DFT results

| Formula | Symmetry | System | Functional | Remark | Result |
|---|---|---|---|---|---|
| SrCoOSe | P63mc | - | r2SCAN | - | 1D u_rms(Sr) at 298 K 0.096 Å; 1D u_rms(Co) at 298 K 0.096 Å; 1D u_rms(O) at 298 K 0.100 Å; 1D u_rms(Se) at 298 K 0.093 Å |
| MnV3O8 (manganese vanadium oxide) | Cm | at T = 600 K | r²SCAN+U | - | a-axis κph within one 100 nm crystallite 2.1 W/mK; phonon thermal conductivity in the b direction inside one 100 nm grain 2.8 W/mK; c-axis lattice thermal conductivity of a single 100 nm grain 1.6 W/mK |
| MgP2 (magnesium phosphide) | P43212 | - | r²SCAN with spin–orbit coupling | - | Seebeck coefficient S (undoped, DOS scattering, 900 K) -873 uV/K |
| Sr-Bi compound Sr3Bi2 | R-3 | - | HSE06 with spin–orbit coupling | - | intrinsic a-axis conductivity normalised by the relaxation time τ at 300 K 0.012 ×10¹⁸ per Ω m s; intrinsic a-axis conductivity normalised by the relaxation time τ at 600 K 0.28 ×10¹⁸ per Ω m s; intrinsic a-axis conductivity normalised by the relaxation time τ at 900 K 0.94 ×10¹⁸ per Ω m s; intrinsic c-axis conductivity normalised by the relaxation time τ at 300 K 0.036 ×10¹⁸ per Ω m s; intrinsic c-axis conductivity normalised by the relaxation time τ at 600 K 0.68 ×10¹⁸ per Ω m s; intrinsic c-axis conductivity normalised by the relaxation time τ at 900 K 2.2 ×10¹⁸ per Ω m s |
| BaV2O6 | C222 | - | r2SCAN | has imaginary modes | most negative vibrational frequency of the lattice -26 1/cm; upper limit of the phonon spectrum 1031 1/cm; frequency of the highest longitudinal optical (LO) mode at the Γ point 1031 1/cm |
| USb (uranium antimonide) | Pm-3m | - | r²SCAN+rVV10 | - | scattering efficiency of the strongest Raman-active phonon 0 ×10⁻⁹ per cm per sr; total Raman scattering efficiency 0 ×10⁻⁹ per cm per sr |
| BaTe2F10 | C2/c | holes | HSE06 with spin–orbit coupling | - | (S²σ/τ)_max at T = 300 K 18 ×10¹⁰ W/(m K² s); (S²σ/τ)_max at T = 600 K 21 ×10¹⁰ W/(m K² s); (S²σ/τ)_max at T = 900 K 21 ×10¹⁰ W/(m K² s) |
| Ga2VO4 (gallium vanadium oxide) | Imma | at T = 600 K | r²SCAN+U | - | a-axis κph within one 100 nm crystallite 6.1 W/mK; phonon thermal conductivity in the b direction inside one 100 nm grain 6.9 W/mK; c-axis lattice thermal conductivity of a single 100 nm grain 6.9 W/mK |